{"formula": "SiH3 on O-precovered Ru(0001) (5.9 O/nm²)", "case": "1.02 nm² surface supercell", "xc": "rev-vdW-DF2", "shortest Si-Ru distance (adsorbate Si, surface Ru) [Å]": 2.34, "shortest H-Ru distance (adsorbate H, surface Ru) [Å]": 1.73, "max. Si-H bond length (adsorbate) [Å]": 1.75}